compound  system  method  remark  Ω$_{rel}$ for q = -1 with E$_F$ at the valence-band maximum [Å^3]  relaxation volume for q = -1, E$_F$ at the CBM [Å^3]  dΔE_f/dε for (001) in-plane biaxial strain (positive in tension), q = -1, ε$_F$ = 0 at the VBM [meV/%]  formation energy change per unit tensile strain under [100] uniaxial stress, q = -1, E$_F$ at the valence band maximum [meV/%]
wurtzite zinc oxide  Cu–N defect pair (Cu$_{Zn}$–N$_{O}$), most stable geometry for each charge state  DFT-r2SCAN  not checked against measurements  -0.3  -2.0  -18  -5